First-principles data

Formula	Symmetry	Functional	Result
Zn3V4(PO4)6	P-1, No. 2	r2SCAN+U	net magnetic moment 0.00 μB per atom
Th2NiBi2F2	P-4m2	HSE06	calculated band gap 0.00 eV
HfW2O8	P-3m1, No. 164	HSE06	calculated least direct gap 5.40 eV; density 5.81 g/cm³; energy above competing phases 11 meV/atom
LiTlCl4	P-42c	HSE06	calculated band gap 3.81 eV
Ce2CdN2Te2	P4_2/nmc, No. 137	r2SCAN+rVV10	formation energy -1.41 eV per atom
NpCoGa7	P4mm, No. 99	r2SCAN	volume 18.1 Å³ per atom
KCaBi	P-62m, No. 189	HSE06	calculated band gap 0.57 eV
BeAlGeN3	Cc	PBE	formation energy -0.82 eV per atom